BaGeF6 (R-3m), biaxially strained by +2.4% in the (0001) plane, cell otherwise fixed
functional: PW91
calculated smallest direct gap: 5.480 eV

Ag2LiCl2Br (P3m1), +3% biaxial strain in the (0001) plane
functional: DFT (PBEsol)
mean electron effective mass: 0.29 m_e

lanthanum lutetium oxide LaLuO3 (P3m1)
functional: WC
hole mass (harmonic mean over directions): 0.987 m_e

KZnWNbO6 (F-43m)
functional: PET-OMat-S (machine-learned potential)
lowest optical phonon at the zone centre (negative if imaginary): -48.26 cm⁻¹

barium cadmium bismuth fluoride BaCdBiF (P4/nmm), uniaxial [001] strain of -1%
functional: PBE0@PBE
calculated smallest direct gap: 1.387 eV

barium manganese tin oxide BaMn2SnO6 (P4/mmm), at 1.5 GPa
functional: DFT (PBEsol)
lattice constant a: 3.838 Å
lattice constant c: 7.611 Å
density: 6.840 g/cm³
mean distance to the nearest neighbour: 2.054 Å
shortest distance from O to its first shell of neighbours: 1.866 Å
longest distance from O to its first shell of neighbours: 1.940 Å

AuIn (Cm)
functional: PET-OMAD-S (machine-learned potential)
formation energy: -0.1 eV/atom
experiment: AuIn (phase not stated): formation enthalpy -10.8 kcal/mol (298.15 K)

lithium niobium bismuth oxide Li2NbBiO6 (R3)
functional: AM05
mean electron effective mass: 0.63 m_e